Computed values

Formula, System, Functional, Height gained by the fluorine atom after 8.55 fs [Å], Height gained by the fluorine atom after 19.05 fs [Å], Height gained by the fluorine atom after 33.12 fs [Å], Height gained by the fluorine atom after 47.94 fs [Å], Height gained by the fluorine atom after 67.54 fs [Å]
F/Cu(111) at a coverage of 9.1 atoms/nm², "recoil ejection of F from the surface, kick along the outward normal to the F atom, which has 3 F-Cu bonds to the surface and is outermost, 0.66 nm² cell at 0 K, one trajectory after a recoil of 4.12 eV", r2SCAN molecular dynamics, 0.53, 1.06, 1.58, 2.02, 2.53